First-principles data

Formula; Space group; Case; Functional; Remark; Result; measured
CaPtInGa intermetallic; Cmc21; -; r²SCAN; -; "Vzz at the Pt nucleus 11.0 ×10²¹ V/m²; asymmetry parameter of the electric field gradient at Pt 0.88"; -
Rh4PtZn2Sn; P4/mmm; -; r²SCAN; -; "Vzz at the Pt nucleus -2.99 ×10²¹ V/m²; asymmetry parameter of the electric field gradient at Pt 0.00"; -
Ruddlesden–Popper Nd2Ti2O5S2; -; -; r²SCAN with spin–orbit coupling; The undoped crystal's own electrons and holes change the coefficient by 10 μV/K or more up to 10¹⁸ per cm³ at 900 K, and the second set's often at heavier doping and lower temperature too. Those values hang on the gap, and on giving electrons and holes the same relaxation time. r2SCAN usually makes a gap too narrow. In the DFT code and without spin-orbit coupling, HSE06 gives these bands a gap of 2.03 eV; intrinsic Seebeck coefficient along the a axis at 600 K 11 μV/K; -
CuN3; I41/a; on the r2SCAN structure; G0W0 and the Wannier-Mott model, for the lowest exciton, which may be dark or indirect; with the binding by the Wannier–Mott model; computed Eg (optical) 2.64 eV; band gap 4.17 eV